{"formula": "Fe3Rh4Al", "sg": "#229", "xc": "r2SCAN", "magnetic moment [μB per atom]": 1.7}
{"formula": "MgBeF4", "sg": "#152", "xc": "r²SCAN+rVV10", "magnetic moment [μB per atom]": 0.0}
{"formula": "CsGdF4", "sg": "#51", "xc": "r2SCAN", "remark": "the magnetic order is undecided", "magnetic moment [μB per atom]": 1.2}
{"formula": "CsK3MgBr6", "sg": "#167", "xc": "r²SCAN+rVV10", "magnetic moment [μB per atom]": 0.0}
{"formula": "ErCl2", "sg": "#216", "xc": "r²SCAN+D4", "remark": "4f moments left out", "magnetic moment [μB per atom]": 0.0}
{"formula": "Ni2Ge", "sg": "#194", "xc": "r2SCAN", "magnetic moment [μB per atom]": 0.0}
{"formula": "LiGa3As2Te2", "sg": "F-43m", "xc": "r²SCAN+rVV10", "magnetic moment [μB per atom]": 0.0}